Calculated properties

Crystal, Symmetry, Functional, net spin moment [μB per atom]
RbZnCoF₆, Imma, PBE+U, 0.0